Simulation summary

Compound  Symmetry  System  Theory  Calculated bandgap energy [eV]  measured
Ba2PbSnO6  P4/mmm  +1% uniaxial strain along [110]  r2SCAN+D3(BJ)  0.00  -
Cs2AgYCl6  Fm-3m, #225  -2% biaxial strain in the (001) plane  HSE06@PBE  5.34  -
NaLaHf2S6  Amm2, #38  -  RPBE  0.95  -
ZnTe (zinc telluride)  P6_3mc, #186  -  HSE06@PBE  2.22  ZnTe (F-43m): band gap 2.26 eV (bulk)